Simulation summary

(0001)-oriented α-Al2O3 with its surface hydroxylated to 15.3 bridging OH per nm², Al atom (bonded to 3 C, and to O of the surface) of intact adsorbed Al2Me6, coverage 0.73 per nm² | HSE06 ΔSCF on r²SCAN+rVV10 geometries (remark: not checked against measurements; partly dissociated, with a bond stretched by over 18%) | core-level Al 2p3/2 binding-energy shift (relative to Al bonded to 4 C in gaseous Al2Me6): -1.80 eV
AlN(0001), with three F for every four top Al atoms, surface Al atom (bonded to 3 N; 2.1 Å below the adsorbate-free surface's top heavy atom) beside intact adsorbed AlMe3, coverage 1.00 per nm² | r²SCAN ΔSCF on r²SCAN+rVV10 geometries (remark: its lab check passed, but had no case like this; the slab has an unscreened polarization field; the slab's own field lowers the top's lines by roughly 0.55 eV against the substrate's; a bond of the surface opens) | Al 2p3/2 relative binding energy (substrate line set to zero): 0.75 eV | initial-state component of the Al 2p3/2 binding energy shift with respect to the substrate line: 0.54 eV
Si0.5Ge0.5(100)-(2×1) with the dangling bond of every dimer atom saturated by one Cl, Al atom (in C2H6Al; bonded to 2 C, and to 2 Cl of the surface) of reacted AlMe3 (split into C2H6AlCl (with Cl from the slab, on Cl) and CH3 (on Si)), coverage 0.82 per nm² | HSE06 ΔSCF on r²SCAN+rVV10 geometries (remark: not checked against measurements; one random arrangement of the alloy; other products may be lower) | XPS chemical shift of Al 2p3/2 with respect to Al bound to 3 C in gaseous trimethylaluminium: -0.38 eV
α-quartz SiO2(0001) with Si–O–Si bridges closing the surface and no hydroxyls, Al atom (bonded to O and 2 C, and to O of the surface) of intact adsorbed AlMe2(OiPr), coverage 0.70 per nm² | PBEsol ΔSCF on r²SCAN+rVV10 geometries (remark: not checked against measurements) | Al 2p3/2 binding energy shift vs. gaseous dimethylaluminum isopropoxide (reference Al bonded to O and 2 C): -0.14 eV
(111) face of silicon whose topmost atoms each carry a single chlorine atom, Al atom (in C4H10AlO; bonded to O and C, and to Cl of the surface) of reacted AlMe2(OiPr) (split into C4H10AlClO (with Cl from the slab, with no bond to the surface) and CH3 (on Si)), coverage 0.87 per nm² | r²SCAN ΔSCF on r²SCAN+rVV10 geometries (remark: not checked against measurements; other products may be lower) | Al 2p3/2 binding energy shift vs. gaseous dimethylaluminum isopropoxide (reference Al bonded to O and 2 C): 0.24 eV | initial-state part of the Al 2p3/2 shift (relative to Al bonded to O and 2 C in gaseous AlMe2(OiPr)): 1.29 eV | core-hole screening contribution to the Al 2p3/2 shift relative to Al bonded to O and 2 C in gaseous dimethylaluminium isopropoxide: -1.05 eV
bare monoclinic HfO2(001), Al atom (bonded to 3 C, and to O of the surface) of intact adsorbed AlEt3, coverage 0.95 per nm² | HSE06 ΔSCF on r²SCAN+rVV10 geometries (remark: not checked against measurements; the surface is metastable, as it has a lower form; at best metastable, as a reacted form is lower) | Al 2p3/2 BE shift vs. Al bonded to 3 C in AlEt3(g): -0.87 eV
bare Ge(100), with buckled dimers (p(2×2)), Al atom (in CH3Al; bonded to C, and to 3 Ge of the surface) of the adsorbed product of the step AlMe2* → AlMe* + Me* (earlier: AlMe3 monomer dissociates at its bond to Me), coverage 0.78 per nm² | r²SCAN ΔSCF on r²SCAN+rVV10 geometries (remark: not checked against measurements; the product may have lower forms) | XPS chemical shift of Al 2p3/2 with respect to Al bound to 3 C in gaseous trimethylaluminium: -1.50 eV | initial-state Al 2p3/2 binding energy shift vs. Al bonded to 3 C in gas-phase AlMe3: 1.77 eV | final-state (screening) contribution to the Al 2p3/2 core-level shift relative to Al bonded to 3 C in gaseous AlMe3: -3.27 eV
clean TiN(100) surface, Al atom (in C2H6Al; bonded to 2 C, and to N and Ti of the surface) of the adsorbed product of the step AlMe3 → AlMe2* + Me*, coverage 0.86 per nm² | PBEsol ΔSCF on r²SCAN+rVV10 geometries (remark: not checked against measurements; the program warned about the relaxation's electronic state; the product may have lower forms) | core-level Al 2p3/2 binding-energy shift (relative to Al bonded to 3 C in gaseous AlMe3, after adding the adsorbate-free surface's work function): -3.84 eV
OH-terminated m-ZrO2(-111) (4.5 bridging OH nm⁻²), Al atom (bonded to 3 C, and to O of the surface) of intact adsorbed AlEt3, coverage 0.75 per nm² | HSE06 ΔSCF on r²SCAN+rVV10 geometries (remark: not checked against measurements; a bond of the surface opens) | Al 2p3/2 BE shift vs. Al bonded to 3 C in AlEt3(g): -2.29 eV